First-principles data

According to ωB97X-D3(BJ), the transition state of the gas-phase abstraction AlH(CH3)2 + CF3 → Al(CH3)2 + CHF3 (doublet path) has a Al-H distance (breaking bond) of 1.77 Å, a Al-H Mayer bond order (breaking bond) of 0.59, a C-H distance (forming bond) of 1.56 Å and a C-H Mayer bond order (forming bond) of 0.39. According to ωB97X-D3(BJ), gas-phase ligand exchange between AlH(CH3)2 and SiH4 to form AlH2(CH3) and SiH3CH3 has a Al-H distance (new bond in the first product) of 1.59 Å, a Al-H Mayer bond order (new bond in the first product) of 0.95, a Hirshfeld charge on the Al in the first product of 0.52 e, a Si-C distance (new bond in the second product) of 1.87 Å, a Si-C Mayer bond order (new bond in the second product) of 1.10 and a Hirshfeld charge on the Si in the second product of 0.31 e.